[DFT (PBEsol)] ordered AgPdSb0.5As0.5 in P4mm: DOS near E_F (about ±0.2 eV) = 0.379 states/eV per atom
[DFT-LDA] 1T-TaTe2 in P-3m1: DOS near E_F (about ±0.2 eV) = 0.628 states/eV per atom, average v_F = 4.848 10⁵ m/s, Hill shear modulus = 35.06 GPa, Hill Young's modulus E_H = 86.90 GPa, C11 = 137.9 GPa, C12 = 33.48 GPa
[mBEEF] LaAu2ZnIn in P4/nmm (remark: doubtful): DOS near E_F (about ±0.2 eV) = 0.597 states/eV per atom
[HSE06 hybrid DFT] Zr4PbCdC2 in P-6m2: DOS near E_F (about ±0.2 eV) = 0.262 states/eV per atom
[rVV10] In3Se4 in R-3m, under an applied pressure of 2 GPa: DOS near E_F (about ±0.2 eV) = 0.185 states/eV per atom
[v2-sregTM] ZrV2C in Cmcm: DOS near E_F (about ±0.2 eV) = 0.737 states/eV per atom
[r2SCAN meta-GGA] Cu4Ag3Sn3 in P3m1, -3% biaxial strain in the (0001) plane: DOS near E_F (about ±0.2 eV) = 0.344 states/eV per atom, ΔE vs. the undeformed cell = 11.57 meV/atom, average of the two in-plane principal stresses (tension taken as positive) = -3.223 GPa
[r2SCAN meta-GGA] C40 TiSi2, under an applied pressure of 1.5 GPa: DOS near E_F (about ±0.2 eV) = 0.365 states/eV per atom